First-principles data

| Formula | Space group | Functional | Remark | Result |
|---|---|---|---|---|
| trigonal PbBeZn₂S₄ | P3m1 | DFT (r2SCAN) | - | directional harmonic mean hole mass ⟨1/mh*⟩⁻¹ 0.863 m₀ |
| tetragonal Ag₂CoBr₄ | I-42m | PBEsol+U | - | directional harmonic mean hole mass ⟨1/mh*⟩⁻¹ 0.880 m₀; highest spin magnetic moment among all atomic sites 2.590 μB |
| MgGeSnS3 | P3m1 | EV93 | - | directional harmonic mean hole mass ⟨1/mh*⟩⁻¹ 0.246 m₀ |
| CsHg2InSe4 | I222 | AM05 | - | directional harmonic mean hole mass ⟨1/mh*⟩⁻¹ 1.445 m₀ |
| BaSrH3I | C2/m | DFT (r2SCAN) | doubtful | directional harmonic mean hole mass ⟨1/mh*⟩⁻¹ 0.398 m₀ |
| orthorhombic Cd₂ZnSeTe₂ | Imm2 | DFT-PBEsol | - | directional harmonic mean hole mass ⟨1/mh*⟩⁻¹ 0.141 m₀; Voigt–Reuss–Hill shear modulus 16.80 GPa; isotropic Young's modulus in the Voigt–Reuss–Hill (VRH) scheme 45.07 GPa; ν (Hill average) 0.341; isotropic aggregate VP 3.475 km s⁻¹ |
| CaIn2O4 | Fd-3m | DFT (LDA) | doubtful | directional harmonic mean hole mass ⟨1/mh*⟩⁻¹ 1.685 m₀ |
| monoclinic Sn₂Ge₃S₂Te₃ | Cm | AM05 | doubtful | directional harmonic mean hole mass ⟨1/mh*⟩⁻¹ 0.249 m₀ |
| triclinic BaSiTe₃ | P-1 | DFT (r2SCAN) | doubtful | directional harmonic mean hole mass ⟨1/mh*⟩⁻¹ 0.487 m₀ |
| tetragonal RbLiMgSe₂ | I-4m2 | DFT (LDA) | - | directional harmonic mean hole mass ⟨1/mh*⟩⁻¹ 1.140 m₀ |
| tetragonal Cd₂GeSiN₄ | I-4 | r²SCAN+D3(BJ) | - | directional harmonic mean hole mass ⟨1/mh*⟩⁻¹ 1.086 m₀ |
| monoclinic Sn₂PtS₃Se₃ | Cm | optB88-vdW | - | directional harmonic mean hole mass ⟨1/mh*⟩⁻¹ 0.631 m₀ |